First-principles data

PBE gives CsCl-type TiRu(110) (d$_{slab}$ = 13.1 Å) a work function Φ of 4.44 eV. PBE predicts that the (100) surface of CoNi2Si6 in I4/mmm (3.8 Å film) has a work function Φ of 4.53 eV. PBE+D3(BJ) predicts that a sheet of alpha-TiCl3 in R-3 (3 layers) has a work function Φ of 5.21 eV. r²SCAN gives TaRu$_2$Al(110) in No. 123 (d$_{slab}$ = 8.7 Å) a work function Φ of 4.71 eV. PBE gives CoNi$_4$Si$_{10}$(001) in No. 12 (d$_{slab}$ = 8.1 Å) a work function Φ of 5.00 eV. PBEsol predicts that the (001) surface of Li9Al4 in C2/m (10.3 Å film) has a work function Φ of 2.89 eV. PW91 gives an Al-on-Zn substitution in a sheet of ZnIn$_2$S$_4$ (ZIS) (1-in-4 replacement) (remark: doubtful) a work function Φ of 5.35 eV. vdW-DF-cx gives a two-dimensional crystal of ZrSnSe$_4$ in No. 10 (1-layer) a work function Φ of 5.92 eV. r²SCAN predicts that marcasite-type ruthenium diantimonide(010) in No. 58 (d$_{slab}$ = 10.0 Å) has a work function Φ of 4.74 eV. PBEsol gives the (100) surface of MoReNi4 in C2/m (3.8 Å film) a work function Φ of 4.65 eV. r2SCAN+SOC predicts that TaTiSi$_2$(010) in No. 65 (d$_{slab}$ = 11.1 Å) has a work function Φ of 3.88 eV. PBEsol gives TiGeSi(110) in No. 43 (d$_{slab}$ = 4.2 Å) a work function Φ of 4.53 eV. PBE predicts that L10 PdPt(101) in No. 123 (d$_{slab}$ = 9.0 Å) has a work function Φ of 5.47 eV. Experimentally, Te (P3121) has a work function of 4.8 eV (photoelectric). LDA gives a (001) slab of Te (tellurium) in No. 221 (d$_{slab}$ = 19.2 Å) a work function Φ of 4.93 eV. PBE predicts that zincblende indium bismuthide(110) (d$_{slab}$ = 14.5 Å) has a work function Φ of 4.13 eV. r²SCAN gives a thin film exposing the (0001) face of VSi$_2$ (vanadium disilicide) (~8 Å thick, outermost V replaced by Ta) (remark: doubtful) a work function Φ of 3.83 eV. PBEsol predicts that a (001) film of Sr2FeO4 (about 12 Å thick (on the ordered crystal's own axes), with Pb for the outermost Sr) has a work function Φ of 3.72 eV. PBE predicts that MoSi2-type Au$_2$Al(001) (d$_{slab}$ = 4.4 Å) has a work function Φ of 4.67 eV. WC predicts that a thin film exposing the (100) face of ordered Zr$_{0.5}$Ti$_{0.5}$Si (ca. 8 Å thick, in the ordered crystal's own setting, outermost Ti sites occupied by Hf) has a work function Φ of 3.59 eV. As measured, ZrN (Fm-3m) has a work function of 3.9 eV. PBE predicts that a (10$\bar{1}$0) slab of ZrN (zirconium mononitride) in No. 194 (d$_{slab}$ = 8.3 Å) has a work function Φ of 3.42 eV. r²SCAN predicts that tr3-calcium disilicide(10$\bar{1}$1) (d$_{slab}$ = 9.7 Å) has a work function Φ of 4.00 eV. PBE+D3(BJ) gives a sheet of HfSnS2Se2 in Pm (2 layers) (remark: doubtful) a work function Φ of 5.78 eV. r²SCAN predicts that Hf$_4$PdCd(100) in No. 12 (d$_{slab}$ = 11.8 Å) has a work function Φ of 3.99 eV. PBEsol gives the (100) surface of Hf2Pd in I4/mmm (9.8 Å film) a work function Φ of 3.76 eV. vdW-DF2 predicts that a (100) film of MnAlGe (about 10 Å thick, with Fe for the outermost Mn) has a work function Φ of 4.44 eV. PBE predicts that the (10-10) surface of HfZr2N3 in P-3m1 (8.3 Å film) has a work function Φ of 3.29 eV. Experiment gives Ti (P63/mmc) a work function of 4.33 eV (approximate). PBEsol predicts that hcp titanium(11$\bar{2}$0) (d$_{slab}$ = 5.9 Å) has a work function Φ of 2.60 eV. SCAN predicts that a two-dimensional crystal of HfSnSe$_2$Te$_2$ in No. 6 (2-layer slab) (remark: doubtful) has a work function Φ of 5.16 eV. PBE+D3(BJ) predicts that a sheet of TiSnS2Se2 in P2/m (1 layer) has a work function Φ of 5.83 eV. r2SCAN+rVV10 gives the (010) surface of TiSi in Cmmm (10.3 Å film) a work function Φ of 3.72 eV. rev-vdW-DF2 gives a sheet of TaSn3Se8 in C2/m (1 layer) a work function Φ of 5.82 eV. Experiment gives HfC (Fm-3m) a work function of 3.4 eV. LDA gives rocksalt hafnium monocarbide(001) (d$_{slab}$ = 4.7 Å) a work function Φ of 3.48 eV.